First-principles data

We ran PBEsol on rescaled r²SCAN geometries on a free-standing (0001) nanofilm (thickness 1 nm) of Al$_3$Cu$_2$ in #164 (10 atomic planes, both surfaces ending in Al 0.95 Å above the adjacent Cu plane as cut) (remark: not checked against measurements) and found that its excess energy over the bulk crystal (0 K) is 0.248 eV/atom and its excess energy per nominal surface area (0 K) is 1.37 J/m². We ran PBEsol on rescaled r²SCAN geometries on a freestanding NW (wire axis ∥ [110], D = 1.94 nm) of CoSi$_2$ in #225 (wire stoichiometry Co$_{30}$Si$_{59}$, 89 atoms in the 1D unit cell) (remark: not checked against measurements) and found that its excess energy over the bulk crystal (0 K, surplus atoms referred to Co metal) is 0.334 eV/atom and its excess energy per nominal surface area (0 K, surplus atoms referred to Co metal) is 2.08 J/m². We ran RPBE on rescaled r²SCAN geometries on a free-standing 0.67 nm thick (100) film of TaC in Fm-3m (3 atomic layers) (remark: not checked against measurements) and found that its excess energy over the bulk crystal (0 K) is 0.281 eV/atom and its excess energy per nominal surface area (0 K) is 1.34 J/m². When a free-standing (110) nanofilm (thickness 2.27 nm) of RuSi in #221 (11-layer slab) is calculated with PBEsol on rescaled r²SCAN geometries (remark: not checked against measurements), the excess energy over the bulk crystal (0 K) is 0.129 eV/atom and the excess energy per nominal surface area (0 K) is 1.89 J/m². When a free-standing (001) nanofilm (thickness 1.23 nm) of PdSi in #62 (16 atomic planes, both surfaces ending in Si 0.73 Å above the adjacent Pd plane as cut) is calculated with RPBE on rescaled r²SCAN geometries (remark: not checked against measurements), the excess energy over the bulk crystal (0 K) is 0.207 eV/atom and the excess energy per nominal surface area (0 K) is 1.35 J/m². When a freestanding NW (wire axis ∥ [100], D = 1 nm) of Co in #225 (26 atoms in one repeat length) is calculated with RPBE on rescaled PBEsol geometries (remark: not checked against measurements), the excess energy over the bulk crystal (0 K) is 0.640 eV/atom and the excess energy per nominal surface area (0 K) is 2.34 J/m². When a free-standing (110) nanofilm (thickness 0.22 nm) of Al$_3$Ru$_2$ in #139 (1-atomic-layer slab) is calculated with RPBE on rescaled r²SCAN geometries (remark: not checked against measurements), the excess energy over the bulk crystal (0 K) is 1.478 eV/atom and the excess energy per nominal surface area (0 K) is 1.86 J/m². When a free-standing (112) nanofilm (thickness 2.97 nm) of TiAl$_3$ in #139 (Al3Ti-type (D0₂₂), slab of 13 atomic layers) is calculated with PBEsol on rescaled r²SCAN geometries (remark: not checked against measurements), the excess energy over the bulk crystal (0 K) is 0.110 eV/atom and the excess energy per nominal surface area (0 K) is 1.68 J/m².